DFT-HSE06 run on BaRhO6Br [P312] finished: calculated energy band gap = 2.61 eV
DFT (LDA) run on NbSTe [Cm, #8] (remark: doubtful: it includes the strain energy of another functional's geometry) finished: heat of formation = -0.86 eV/atom
DFT-PBEsol run on Be2Zn2STe3 [R3m], +1.12% shear strain between [11-20] and [0001] finished: strain energy = 0.256 meV/atom, tangential stress = 0.322 GPa
DFT-HSE06 run on Cs2H2Te [C2/c] finished: mean Cs-site bond distance (CN = 18) = 4.088 Å
Stillinger-Weber (force field) run on ZnHg₂Te₃ [Cmc2₁, #36] finished: bulk modulus = 45 GPa
DFT-r2SCAN run on Mo₆Al₇ [R-3m, #166] finished: atomic volume = 14.8 A^3/atom
HSE06+D3(BJ) run on VPtS2Se2 [Pm], on the lattice of TaPtS2Se2 finished: maximum atom-resolved spin moment = 1.296 μ_B
PET-OMat-S (machine-learned potential) run on Fe₆ZnSi [R-3m, #166] (remark: without LO-TO splitting) finished: ω_max(Γ) = 342 cm-1
MACE-MPA-0 (machine-learned potential) run on NbCo₃NiAg [Cm, #8], Cm-type order, 42% pairs of dissimilar atoms finished: heat of formation = -0.02 eV/atom
DFT-PBEsol run on PbGeTe₆ [P4/mmm, #123], +2.4% (110) biaxial strain finished: DOS within ~0.2 eV of EF = 0.396 states/eV per atom, half-trace of the in-plane stress tensor (compression negative) = 1.433 GPa
MACE-MPA-0 (machine-learned potential) run on TaNb₂Co₈Al [R3m, #160] finished: modulus of rigidity (Hill average) = 70.46 GPa, VRH Young's modulus = 191.0 GPa, elastic constant C11 = 324.7 GPa, elastic constant C12 = 177.0 GPa, elastic constant C13 = 166.9 GPa, elastic constant C33 = 316.0 GPa
HSE06+D3 run on Ne [Im-3m, #229] finished: effective mass of electrons = 0.77 m0 [experiment: Ne (solid, Fm-3m): electron mass = 0.5 m_e (from Wannier series of CH3I impurity, impurity exciton spectra)]